formula  system  theory  base-10 logarithm of the forward reaction rate constant in s⁻¹ at 200 °C  base-10 logarithm of the forward reaction rate constant in s⁻¹ at 300 °C  base-10 logarithm of the forward reaction rate constant in s⁻¹ at 400 °C  log10 of the backward rate constant in site⁻¹ s⁻¹ at 300 °C and unit coverages
reaction Al(hfac)(CH3)* → Al(CH3)* + hfac* on Cu(111)  hfac: hexafluoroacetylacetonate  harmonic transition-state theory on RPBE//rev-vdW-DF2  -3.7  -0.5  1.6  13.1